- SrCa7Mn6Ti2O22 (#1): r2SCAN+U average Bader charge of Sr 1.57 e, average Bader charge of Ca 1.60 e, average Bader charge of Mn 1.82 e, average Bader charge of Ti 2.32 e, average Bader charge of O -1.29 e